Sn2Te3 (P-1) was studied in r2SCAN+rVV10, where its heat of formation equals -0.14 eV atom⁻¹.
Within r2SCAN+rVV10, CaLaSe4Sr2 (P2/m) is found to have a magnitude of CQ(La) of 5.68 MHz and a highest NQR transition frequency for La of 1.16 MHz.
Within hybrid DFT (HSE06), AsLa2Ni4Sb3 (P-4m2) is found to have a theoretical band gap with SOC of 0.00 eV.
Mo6S8Sr (R-3) was studied in DFT (r2SCAN), where its Drude plasma frequency equals 0.95 eV, its rms Fermi velocity ⟨v_F²⟩^(1/2) equals 1.43 ×10⁵ m/s, its resistivity–mean free path product (ρλ) equals 87.6 ×10⁻¹⁶ Ω m², its lowest plasma frequency ωp equals 0.89 eV, its largest principal value of ωp equals 1.06 eV and its resistivity–mean free path product along the best axis equals 75.3 ×10⁻¹⁶ Ω m².
Within DFT (r2SCAN), HfTiCoIr (F-43m) is found to have a theoretical band gap with SOC of 0.00 eV.
Within r2SCAN+rVV10, O5PdTe2 (C2/c) is found to have a first-order pressure coefficient of the electronic gap of -11.5 meV/GPa, a theoretical dE_g/d ln V of 0.51 eV, a theoretical derivative of the smallest direct gap with respect to ln V of 0.51 eV and a bulk modulus of 44.6 GPa.
BaCaMgSn2 (I-4m2) was studied in DFT (r2SCAN), where its barium 5d density of states at the Fermi energy per eV per barium atom equals 0.16, its calcium 3d density of states at the Fermi energy per eV per calcium atom equals 0.26, its tin 5s density of states at the Fermi energy per eV per tin atom equals 0.015 and its tin 5p density of states at the Fermi energy per eV per tin atom equals 0.24.
Within DFT (r2SCAN), Cu6Zn6Zr (Immm) is found to have an unscreened free-electron (Drude) plasma energy of 4.48 eV, a minimum principal-axis bare plasma energy ħω_p,min of 4.22 eV, a lowest plasmon energy of 13.52 eV, a localized surface plasmon resonance quality factor −ε1/ε2 at 633 nm of 0.88, a solar absorptance αs (opaque) of 28 % and a fraction of daylight transmitted by a 10-nm-thick film of 31 %.
Within DFT (r2SCAN), pyrochlore cadmium pyroantimonate is found to have an average Bader volume of Cd of 14.6 Å³, an average Bader volume of Sb of 8.7 Å³ and an average Bader volume of O of 12.9 Å³.
Within r2SCAN+rVV10, C16H14Cu2I2N4S2 (P2_1/c) is found to have a hole mass along the a-axis of 0.97 m_e.
C10H16BrN3 (Cc) was studied in r2SCAN+rVV10, where its VB1–VB2 splitting equals 0.00 eV.
Within r2SCAN+rVV10, La4NTeSe2 (Cmcm) is found to have an average Bader volume of La of 24.7 Å³, an average Bader volume of N of 16.5 Å³, an average Bader volume of Te of 45.8 Å³ and an average Bader volume of Se of 33.3 Å³.